Calculated properties

PBEsol predicts that Mg2SrCs2S4 (space group C2/m) ((001)-plane biaxial strain: -1.6%) has an energy difference ΔE with respect to the unstrained lattice of 2.997 meV per atom and a mean biaxial stress (tension positive) of -1.066 GPa.

HSE06 predicts that Ga3La2Eu (space group P4/mmm) has a bulk modulus of 46 GPa.